Calculated properties

Formula, Symmetry, Case, Functional, Remark, Charge-state transition level (+/0) referenced to the VBM [eV], Charge-state transition level (+/0) under the CBM [eV], Charge-state transition level (0/-) referenced to the VBM [eV], Charge-state transition level (0/-) under the CBM [eV]
Ba2Nb2O7, Cmc21, "W on the Nb site, on the 4a site, fractional coordinates 0, 0.34, 0.45", HSE, further charges may be stable, 3.88, 0.38, 3.93, 0.33